First-principles data

Crystal & Symmetry & System & Functional & Result \\
\hline
orthorhombic Cu₃VTe₂S₂ & Cmm2 & - & r²SCAN+rVV10 & lattice thermal conductivity along the a axis at 300 K from the Boltzmann transport equation with r2SCAN 9.14 W/(m·K); κ_lat,b (300 K, BTE, r2SCAN) 8.82 W/(m·K); lattice thermal conductivity κL in the c direction at 300 K from the phonon BTE with the r2SCAN functional 7.97 W/(m·K); cutoff MFP giving half of the total lattice thermal conductivity at 300 K by the BTE with the r2SCAN meta-GGA 119.4 nm; isotope-pure κph at T = 300 K, averaged over directions (BTE, r2SCAN) 8.89 W/(m·K); four-phonon scattering rate of heat-carrying phonons normalized to their total rate at 300 K (Boltzmann equation, r2SCAN functional) 13.6 % \\
monoclinic Ba₂MgO₃ & C2/c & - & r2SCAN meta-GGA & average volume per atom 18 Å^3/atom \\
trigonal GeIBr & P3̄m1 & - & HSE06 with spin-orbit coupling where it matters, averaged at 300 K & avg. mh* at the HSE06 level 2.00 m_e \\
Na2TeO3 & P21/c & - & G₀W₀@r²SCAN & theoretical difference between the direct and fundamental G0W0 band gaps without excitonic effects 0.06 eV \\
trigonal BaCoO₂ & P3₁21 & - & r²SCAN+U+rVV10 & incompressibility 94 GPa \\
tetragonal PrRhGe₃ & I4mm & - & r2SCAN meta-GGA & average volume per atom 20 Å^3/atom \\
orthorhombic YS₂ & Immm & - & r2SCAN meta-GGA & average volume per atom 23 Å^3/atom \\
Y6Mg5Sn & Cmmm & - & r2SCAN meta-GGA & density 3.94 g/cm^3; energy relative to the most stable decomposition products 25 meV/atom; crystal binding energy relative to isolated atoms 3.30 eV/atom; electronic density of states at the Fermi level N(EF) 0.88 per eV per atom \\
tetragonal ZnBeTe₂ (112) & P4̄m2 & - & r²SCAN+rVV10 & specific surface energy 0.5 J m⁻² \\
tetragonal RbHoTe₄ & P4/nbm & - & r²SCAN+U & incompressibility 29 GPa \\
orthorhombic Cu₃Se₂S & Cmcm & - & r2SCAN meta-GGA & average volume per atom 19 Å^3/atom \\
orthorhombic ordered LiMg₀.₂₅Hg₀.₇₅ (112) & Immm & - & r2SCAN meta-GGA & workfunction 3.1 eV \\
monoclinic Bi₃SbTe₆ & P2₁/m & - & AMSET (on r²SCAN's bands) & photodiode electron mobility μn 31.4 cm²/(V s); μp in the photodiode 19.1 cm²/(V s) \\
inverse perovskite Sr₃GeO & Pnma & - & PBE0 & theoretical Eg 1.3 eV \\
KNbSe3 & P21/c & - & r²SCAN+rVV10 & density 4.31 g/cm^3; energy relative to the most stable decomposition products 37 meV/atom; crystal binding energy relative to isolated atoms 4.24 eV/atom \\
ScIn2Se4 & R-3m & (0001) surface & r²SCAN+rVV10 & specific surface energy 0.1 J m⁻² \\